{"compound": "hydroxylated monoclinic HfO2(-111), with 2.3 terminal OH and 2.3 bridging OH per nm²", "system": "reaction O-H* + SiH(NMe2)3 → O-SiH(NMe2)2* + HNMe2 (first ligand exchange), 1.31 nm² cell", "method": "rev-vdW-DF2//r2SCAN+rVV10", "remark": "r2SCAN+rVV10 missed its lab check on barriers; a higher saddle may lie on the way", "activation energy E_a measured from the adsorbed state [eV]": 0.48, "transition state energy E_TS referenced to the non-interacting reactants [eV]": -0.62}
{"compound": "HfZrO4", "space_group": "Pc", "system": "Si on Hf's site next to W on Hf's site, polar orthorhombic phase, Hf and Zr in alternate (001) planes, charge +1, spin 1/2, about C1 symmetry, nucleus: Si with 4 O at 1.64 to 1.69 Å, part of the defect, 4.15 Å from the atom with the most spin", "method": "r2SCAN on HSE06 geometries", "spin density integrated over the atom's Voronoi cell [electrons]": 0.000}
{"compound": "tantalum", "space_group": "#229", "system": "dissolved Ca", "method": "optB86b-vdW on r2SCAN geometries", "remark": "the same calculation in r2SCAN missed its lab check on differences between solutes; may not be converged with the cell's size; this route is in doubt", "equilibrium activation energy for diffusion by the vacancy mechanism, relative to its most stable site [eV]": 3.12}
{"compound": "amorphous In-Zn oxide (In:Zn = 1:2)", "system": "Zn atom (neighbours O at 1.95, 1.99 and 2.07 Å; H at 1.62 Å; nearest metal Zn at 2.95 Å; 1.62 Å from the defect) at an O vacancy holding two H (charge 0; as two H on metals; the missing O was bonded to 2 In and 2 Zn; nearest metals Zn at 1.9 Å, In at 2.4 Å, Zn at 2.6 Å, In at 2.8 Å and Zn at 3.0 Å)", "method": "r2SCAN ΔSCF", "remark": "not checked against measurements; a learned potential made the glass", "Zn 2p core-level shift (CLS) from the mean Zn binding energy in the pristine film [eV]": 0.18}
{"compound": "O-site Cl dopant in a-InGaZnO₄ (3 K/ps quench)", "system": "oxygen site, original nearest neighbors: Ga 1.84 Å, In 2.06 Å, In 2.12 Å", "method": "DFT-HSE06", "remark": "a learned potential made the glass; not checked against measurements; one site in one model", "Fermi level, counted upwards from the conduction band minimum, at which the ion takes two electrons and parts into a neutral O vacancy and a distant ion (charge +1) [eV]": 0.27}
{"compound": "Ru(CO)4 adsorbed on Ru/Si-terminated CsCl-type RuSi(110) precovered with 6.2 CH3 per nm²", "system": "0.97 nm² of surface per periodic cell", "method": "rev-vdW-DF2", "remark": "this method missed its lab check on clean surfaces; the surface itself rearranges; an adsorbed state may be short-lived", "E_ad (negative = bound) [eV]": -2.53}
{"compound": "(101)-oriented alpha-cristobalite SiO₂ with 4.9 Q3 Si-OH surface sites per nm²", "system": "band of the rock of OH2 bonded to La (mixed with the wag of OH2 bonded to La; one mode per cell) at the reacting site before the step La-O-H* + HfCl4 → La-O-HfCl3* + HCl (earlier: LaCp3 binds at O-H and loses Cp as CpH, then H2O replaces the grafted group's Cp with OH, releasing CpH (twice)), cell covering 1.6 square nanometres", "method": "r2SCAN+rVV10", "remark": "not checked against measurements; other bonds also changed, which the equation doesn't show; less sure, as it couples to atoms that were held", "IR intensity per cell with the field normal to the surface [km/mol]": 52}
{"compound": "tantalum disilicide", "space_group": "#180", "system": "iron-on-silicon substitution, Δμ_i ≤ 0 and vacancy E_f ≥ 0 as the only bounds on the rich limits, no limits from other compounds", "method": "PBEsol on r2SCAN geometries", "remark": "not checked against measurements", "Fe impurity formation energy in the Ta-rich limit, referenced to bulk Fe [eV]": 0.49, "Fe impurity formation energy in the Si-rich limit, referenced to bulk Fe [eV]": 1.36}
{"compound": "AlTa₂C", "space_group": "#194", "system": "Agᵢ diffusion", "method": "PBEsol on r2SCAN geometries", "remark": "not checked against measurements", "migration energy in the (001) plane [eV]": 0.37, "highest saddle-point energy along the Ag diffusion path relative to bulk Ag [eV]": 2.43}
{"compound": "niobium phosphide", "space_group": "#109", "system": "free-standing 0.67 nm thick (100) film, 4 atomic layers thick, top surface covered by an ordered oxygen overlayer at 2.6 atoms nm⁻²", "method": "PBEsol on rescaled r2SCAN geometries", "remark": "functionals differ widely on its moments", "N(E_F) per atom of the conductor [states/(eV atom)]": 0.498}
{"compound": "α-Al2O3", "space_group": "R-3c", "system": "Cl on O's site next to Zn on Al's site, charge +1, spin 1/2, about C1 symmetry, nucleus: Al with 5 O at 1.78 to 2.03 Å and 1 Cl at 2.25 Å, 2.03 Å from the atom with the most spin", "method": "DFT-HSE06", "spin density integrated over the atom's Voronoi cell [electrons]": -0.005, "PAW-sphere s spin population of the atom [electrons]": -0.001, "PAW-sphere p spin population of the atom [electrons]": -0.003, "N_d↑ − N_d↓ in the atom's PAW sphere [electrons]": -0.001}
{"compound": "reaction MoOCl₄* + Al* → MoOCl₃* + AlCl* on Mo(110) precovered with 14.3 Al per nm²", "system": "1.12 nm² of surface per periodic cell", "method": "harmonic transition-state theory on optB88-vdW//rev-vdW-DF2", "remark": "the same calculation in rev-vdW-DF2 missed its lab check on clean surfaces' barriers; it may split as it lands; only an estimate, as no saddle converged; may be too fast, as any rise to the separated fragments isn't counted", "log10 of the forward rate constant in s⁻¹ at 200 °C, per site at unit coverages": 6.0, "log10 of the forward rate constant in s⁻¹ at 300 °C, per site at unit coverages": 7.3, "log10 of the forward rate constant in s⁻¹ at 400 °C, per site at unit coverages": 8.2}
{"compound": "an O vacancy with added F near the interface of amorphous Al2O3 on monolayer WSe2", "system": "1.7 Å into the amorphous Al2O3 from interface 1", "method": "HSE06+D3(BJ)", "remark": "one site in one model; includes a wider rearrangement of the stack; not checked against measurements", "binding energy (positive if bound) relative to interstitial F 4.1 Å into the amorphous Al2O3 (Fermi level at the CBM of monolayer WSe2) [eV]": 0.86}
{"compound": "Rh(CH₂CHCH₂)₃* dissociation to Rh(CH₂CHCH₂)₂(CH₂CHCH)* + H* on CO/Rh(111) with 7.6 CO species/nm²", "system": "1.57 nm² of surface per periodic cell", "method": "optB88-vdW//rev-vdW-DF2", "remark": "the same calculation in rev-vdW-DF2 missed its lab check on clean surfaces' barriers; the clean surface's value is doubtful", "transition-state destabilisation relative to the clean surface, both energies referenced to the gas (positive = less stable) [eV]": -0.90}
{"compound": "splitting of Pt(PF₃)* into Pt* and PF₃* on Si-terminated PtSi(011), indexed with b < a < c, precovered by 10.1 Si per square nanometre", "system": "1.58 nm² of surface per periodic cell", "method": "RPBE//rev-vdW-DF2", "remark": "the saddle has no imaginary mode on a rigid slab; it binds differently on the clean surface", "transition-state destabilisation relative to the clean surface, both energies referenced to the gas (positive = less stable) [eV]": -1.06}
{"compound": "zirconium", "space_group": "#194", "system": "zinc diffusion by exchange with a vacancy, substituting for Zr, as a complex with a vacant Zr site", "method": "RPBE on r2SCAN geometries", "remark": "not checked against measurements", "migration energy in the (001) plane [eV]": 0.77, "upper bound on the 3D migration barrier [eV]": 0.84, "E_saddle,max (solute hops) − E_min (solute–vacancy pair) [eV]": 0.77, "solute–vacancy binding energy (positive = attractive) [eV]": 0.03}
{"compound": "an O vacancy with added H and OH near the interface of SiO2 on Si0.5Ge0.5(001) strained to Si", "system": "0.3 Å into the Si0.5Ge0.5 from interface 1", "method": "DFT-r2SCAN", "remark": "one site in one model; a lower structure may be missing; not checked against measurements", "binding energy (positive if bound) relative to a free H atom and a free OH radical (charge 0 before and after) [eV]": 6.67, "binding energy (positive if bound) relative to a free H atom and a free OH radical (Fermi level at the VBM of Si0.5Ge0.5) [eV]": 6.67, "binding energy (positive if bound) relative to a free H atom and a free OH radical (Fermi level at mid-gap of Si0.5Ge0.5) [eV]": 6.67, "binding energy (positive if bound) relative to a free H atom and a free OH radical (Fermi level at the CBM of Si0.5Ge0.5) [eV]": 6.67}
{"compound": "cubic ZnS (F-43m) with a 3.12% In fraction on the Zn sublattice (8.0×10²⁰ cm⁻³)", "system": "periodically doped with neutral impurities, r2SCAN cell parameters from before doping, excluding SOC", "method": "LAK on r2SCAN geometries", "remark": "not checked against measurements", "host-core-aligned shift of the valence band maximum (VBM) with doping [eV]": 0.005, "fraction of spectral weight preserved at the valence band edge [%]": 98, "indium character of the valence band edge [%]": 0.4, "valence band edge spin splitting (minority minus majority) [eV]": 0.015}
{"compound": "zincblende gallium phosphide", "system": "sulfur-on-phosphorus substitution neighboring a gallium vacancy, charge 0, spin 1, about C3v symmetry, nucleus: P with 3 Ga at 2.34 to 2.36 Å, with the most spin, mean of 3 alike", "method": "DD-PBE0 on HSE06 geometries", "spin density integrated over the atom's Voronoi cell [electrons]": 0.425}
{"compound": "vacancy-mediated diffusion of substitutional W paired with a vacancy on the Rh sublattice along the Σ3 (112)[11̄0] symmetric tilt boundary of CsCl-type RhAl", "method": "DFT-PBEsol", "remark": "not checked against measurements", "defect segregation energy with respect to bulk RhAl (negative = bound) [eV]": -0.70}
{"compound": "orthorhombic (Pca2_1) Hf₀.₅Zr₀.₅O₂(001) ferroelectric capacitor with O-terminated RuO₂(100) electrodes at zero bias", "system": "8 cation planes thick, ordered alloy, rutile RuO2 strained to fit the film, abrupt single-domain model, polarization counted from cubic fluorite, with 1 O removed for each outermost cation at its top interface, polarized toward the top interface", "method": "PBEsol with a finer k-mesh on r2SCAN+rVV10 geometries", "remark": "the same calculation in HSE06 missed its lab check; an electrode reconstructed", "electron Schottky barrier height with polarization pointing away from the interface [eV]": 3.06, "E_C − E_F at the interface that the polarisation points towards [eV]": 2.05, "hole SBH at the interface on the tail side of the polarization vector [eV]": 1.00, "p-type SBH (polarization into the interface) [eV]": 2.01}
{"compound": "Sc₂O₃ (amorphous)", "system": "one Ne atom, at the migration bottleneck of one glass model, centred 2.14 Å from the nearest atom before gas insertion, tightest contact 2.31 Å from guest Ne to host Sc", "method": "r2SCAN+rVV10", "remark": "not checked against measurements; a learned potential made the glass; bonds of the glass change; the gas only turns or shifts at the saddle", "energy barrier for permeation from the gas phase to the highest saddle point on the most favourable path through the glass [eV]": 2.58, "bottleneck energy of the easiest diffusion path through the glass, relative to the most stable site [eV]": 1.53, "ZPE correction to the activation energy of permeation [eV]": 0.04}
{"compound": "reaction of the F⁻ anion with SiF₃–OSi(OH)₃ (model compound for SiO₂) that cleaves the Si–O linkage in water", "system": "microsolvated by 6 extra waters, 1 mol/L etchant, associative route", "method": "ωB97M-V/C-PCM//B3LYP-D4", "remark": "this method missed its lab check; the change with temperature is unreliable", "log₁₀(k_TST/s⁻¹) per bond (80 °C, [etchant] = 1 M)": 8.2}
{"compound": "bare GaAs (110) substrate", "system": "Si atom (in Cl2HSi; bonded to H and 2 Cl, and to As of the surface) of reacted SiHCl3 (split into Cl2HSi (on As) and Cl (on Ga)), adsorbate coverage of 0.74 per nm²", "method": "HSE06 ΔSCF on r2SCAN+rVV10 geometries", "remark": "not checked against measurements; other products may be lower", "Si 2p3/2 binding energy shift vs. gaseous SiHCl₃ (reference Si bonded to H and 3 Cl) [eV]": -2.51}
{"compound": "protonolysis reaction SiH₂I₂(g) + H₂O₂(g) → SiH₂IOOH(g) + HI(g)", "method": "transition-state theory with Eckart tunneling on ωB97M-V//ωB97X-D3(BJ)", "remark": "this method missed its lab check on rates; part of the path wasn't followed, so the barrier may be higher", "high-pressure-limit log₁₀(reaction efficiency per collision) at 100 °C": -12.8, "high-pressure-limit log₁₀(reaction efficiency per collision) at 200 °C": -11.1, "high-pressure-limit log₁₀(reaction efficiency per collision) at 300 °C": -10.0, "high-pressure-limit log₁₀(reaction efficiency per collision) at 400 °C": -9.2}
{"compound": "amorphous mixed oxide of indium, gallium and zinc in the atomic proportions 10:1:1", "system": "In atom (neighbours O at 2.10, 2.11, 2.13, 2.14 and 2.26 Å; nearest metal In at 3.15 Å; 4.48 Å from the defect) at an O vacancy (charge +1; the missing O was bonded to 2 In and 1 Ga; nearest metals In at 1.8 Å, In at 2.2 Å, Ga at 2.8 Å, In at 3.2 Å and In at 3.5 Å)", "method": "DFT-r2SCAN", "remark": "not checked against measurements; a learned potential made the glass; it may ionize in a larger cell; this method's Ga and In couplings were 30 to 70% too small in two measured radicals; the isotropic part lacks core polarization; this form is never the stable one in HSE06", "isotropic hyperfine constant A_iso of ¹¹⁵In [MHz]": 76.2, "smallest-magnitude eigenvalue of the In-115 hyperfine matrix [MHz]": 73.7, "principal value of A(¹¹⁵In) with the second-largest magnitude [MHz]": 73.8, "¹¹⁵In A-tensor principal value (largest by absolute value) [MHz]": 80.9}
{"compound": "2H-phase WSe₂ (P63/mmc) with 6.25% substitution of F for Se (dopant density 2.0×10²¹ cm⁻³)", "system": "bulk layered crystal, periodic neutral dopants, undoped r2SCAN+rVV10 lattice, site symmetry m, no SOC", "method": "r2SCAN on r2SCAN+rVV10 geometries", "remark": "not checked against measurements; another form is close in energy, and other methods may prefer it", "energy of the conduction-band valley at fractional position 0.25 along the K→H line relative to the conduction-band minimum, undoped host [eV]": 0.255, "shift on doping of the conduction valley located 0.25 of the way from K to H relative to the conduction band minimum [eV]": 0.005, "E_v − E_v,K (undoped host) [eV]": 0.224, "doping-induced change in the energy separation between the valence band maximum and the valence valley at K [eV]": -0.002}
{"compound": "single Ta adatom on Cu(100) with both in-plane lattice constants reduced by 1.5%", "method": "transition-state theory on RPBE with r2SCAN+rVV10's prefactor", "remark": "not checked against measurements; functionals disagree on its spin; the prefactor is assumed, and may be tenfold off", "k_ex per path, adatom ↔ surface atom (T = 25 °C) [s⁻¹]": 860, "k_ex per path, adatom ↔ surface atom (T = 100 °C) [s⁻¹]": 69000, "k_ex per path, adatom ↔ surface atom (T = 250 °C) [s⁻¹]": 1e+07, "k_ex per path, adatom ↔ surface atom (T = 400 °C) [s⁻¹]": 1.6e+08}
{"compound": "the reaction Al(N(CH3)2)2(dmap)* → Al(N(CH3)2)2* + dmap* on Al/Cu-terminated η2-CuAl(001) (axes b < c < a)", "system": "dmap: 1-dimethylamino-2-propoxide", "method": "r2SCAN+rVV10//rev-vdW-DF2", "remark": "the same calculation in rev-vdW-DF2 missed its lab check; the barrier may be too low, as DFT didn't follow the whole path", "forward activation barrier from the adsorbed reactant [eV]": 1.19, "E_TS relative to the gas-phase reactant [eV]": -2.54}
{"compound": "monoclinic gallium oxide", "system": "beryllium-on-gallium substitution neighboring an iron-on-gallium substitution, charge -1, spin 5/2, on the Ga site with 4 O at a mean 1.84 Å and the Ga site with 6 O at a mean 2.00 Å, about C1 symmetry, nucleus: O with 3 Ga at 1.86 to 2.08 Å and 1 Fe at 2.07 Å, 2.07 Å from the atom with the most spin", "method": "DFT-HSE06", "¹⁷O Fermi contact term [MHz]": -9.83, "¹⁷O anisotropic hfi parameter (A∥ − a)/2 [MHz]": -2.78, "¹⁷O quadrupolar coupling constant C_Q [MHz]": -2.58, "asymmetry parameter η": 0.35, "spin density integrated over the atom's Voronoi cell [electrons]": 0.080, "PAW-sphere s spin population of the atom [electrons]": 0.006}
{"compound": "ferroelectric o-phase (Pca21) HfO₂ (111) layer between two grounded Ru (0001) contacts", "system": "6 cation planes thick, hcp Ru strained to fit the film, abrupt single-domain model, polarization counted from cubic fluorite, polarized from bottom to top, with one O vacancy just under cation plane 3 from the bottom (by its place in the cubic fluorite), on a site that is threefold in the bulk, one per 45 Å², neutral cell, planes counted from the interface that the polarization points away from", "method": "r2SCAN+rVV10", "remark": "not checked against measurements", "average cation charge from Bader analysis in cation layer 1 [e]": 2.56, "average cation charge from Bader analysis in cation layer 2 [e]": 2.56, "average cation charge from Bader analysis in cation layer 3 [e]": 2.54, "average cation charge from Bader analysis in cation layer 4 [e]": 2.66, "average cation charge from Bader analysis in cation layer 5 [e]": 2.66, "average cation charge from Bader analysis in cation layer 6 [e]": 2.50}
{"compound": "zinc-blende InP", "space_group": "F-43m", "system": "Ar migration by the interstitial mechanism, path: the lowest for long-range travel, charge 0", "method": "DFT-HSE06", "remark": "a rival form or path lies close; the same calculation in r2SCAN missed its lab check", "lowest principal component of the activation elastic dipole tensor, transition state minus the orientation average of the ground state (positive if the crystal expands) [eV]": -1.5, "intermediate principal value of the saddle-point elastic dipole tensor relative to the orientation-averaged ground state (positive = expansive) [eV]": -0.8, "largest eigenvalue of ΔP_ij = P_ij(saddle) − ⟨P_ij(ground state)⟩ averaged over orientations (positive for lattice expansion) [eV]": 9.4}